Computed values

* perovskite magnesium metagermanate [Pnma, no. 62]: SCAN electron effective mass m* 0.40 m₀
* Ca2Cu2ZnO2S2 [I4/mmm], +1.5% biaxial strain in the (100) plane: GGA-PBEsol cell volume per atom 14.5 A^3/atom